Computed values

ZrPtGe (space group Pnma), holes; HSE06+SOC; Seebeck coefficient (1e+18 cm⁻³ doping, 900 K): -24 μV K⁻¹; Seebeck coefficient (1e+19 cm⁻³ doping, 900 K): -22 μV K⁻¹; Seebeck coefficient (1e+20 cm⁻³ doping, 900 K): -9 μV K⁻¹; Seebeck coefficient (1e+21 cm⁻³ doping, 900 K): 69 μV K⁻¹
Sr2LaCu2GaO7 (space group Ima2); DFT (r2SCAN); 1D u_rms(Sr) at 0 K: 0.041 angstrom; 1D u_rms(La) at 0 K: 0.032 angstrom; 1D u_rms(Cu) at 0 K: 0.039 angstrom; 1D u_rms(Ga) at 0 K: 0.038 angstrom; 1D u_rms(O) at 0 K: 0.060 angstrom
Hf4Al3 (space group P6/mmm); PBEsol+SOC; plasma frequency along the a axis: 2.8 eV; Drude plasma energy ħω_p in the c direction: 4.6 eV
PdSiS3 (space group C2/m), absolute temperature 300 K; r2SCAN+rVV10; lattice thermal conductivity (k_L): 19 W/m-K; isotopically pure lattice thermal conductivity: 20 W/m-K; lattice contribution to the thermal conductivity with 100 nm grains: 11 W/m-K; thermal diffusivity α (lattice only): 11 mm²/s; isochoric volumetric heat capacity: 1.69 MJ/(m³ K); anharmonic phonon linewidth as a percentage of phonon frequency (weighted by heat capacity): 0.60